Calculated properties

* NiOsSb4 (P21/c): r²SCAN ΔEf -0.08 eV atom⁻¹
* Mg2NaRbF6 (Pmm2): r²SCAN ΔEf -3.50 eV atom⁻¹